Be2Zn3S3Se2 (R3m), neutral S vacancy (next to 3 Be and 1 Zn), 40-atom cell, from the pure elements / hybrid DFT (HSE06) (remark: doubtful: it includes the strain energy of another functional's geometry) / formation energy 4.60 eV
rubidium calcium thorium selenide (Rb2CaThSe4) (P2/m, no. 10), V_Se^0 defect (next to 1 Ca and 2 Th), 32-atom cell, from the pure elements / DFT (r2SCAN) / formation energy 5.15 eV